Calculated properties

compound & symmetry & system & theory & remark & ionization energy [eV] \\
\hline
monoclinic In$_{6}$S$_{2}$Se$_{3}$Te & Cm, monoclinic & two-dimensional (2D) nanosheet, 1 layer thick & rVV10 & doubtful & 5.86 \\